First-principles data

| Crystal | Space group | System | Theory | Remark | Electron effective mass [m₀] |
|---|---|---|---|---|---|
| Rb3KZn2Pb2 | Pm | -2.25% biaxial strain in the (001) plane, other dimensions held | r2SCAN | - | 0.50 |
| NaAg3HfTe4 | P-43m, No. 215 | - | LDA | - | 0.42 |
| HfTiO4 | P4/nmm | - | r2SCAN | - | 1.38 |
| Mg4Cd4S7Se | P3m1 | - | r2SCAN | - | 0.22 |
| TiSiO4 | Cmmm, No. 65 | - | MGGAC | - | 0.95 |
| CdH12TeO9 | R3, No. 146 | - | TASK | doubtful | 2.46 |
| Cs2InH5 | P4/mmm, No. 123 | - | mTASK | doubtful: the differences between the cells may be largely numerical noise or rounding | 0.58 |
| C12H12S4 | P21/c, No. 14 | at 8 GPa | HSE06+D3(BJ) | doubtful: the cell isn't fully relaxed | 3.55 |
| Mg2SbP3 | Cmc21, No. 36 | - | r2SCAN | - | 0.42 |
| NaBa4Ta3O12 | Im-3m, No. 229 | - | r2SCAN+rVV10 | - | 0.81 |
| Hg2Mg5S7 | I-4m2 | - | HSE06 | - | 0.31 |
| LaHfNbO6 | P312, No. 149 | - | PBEsol | - | 1.59 |
| CsHgNO3Cl2 | P63/mmc, No. 194 | - | PBEsol | - | 1.01 |
| C6Cl4O2 | P21/c, No. 14 | -1.5% biaxial strain in the (001) plane | HSE06+D3 | doubtful | 4.22 |
| BeZn5Se2Te4 | P3m1, No. 156 | - | MVS | - | 0.24 |
| BeAs2 | C2/c, No. 15 | - | HSE06 | - | 0.38 |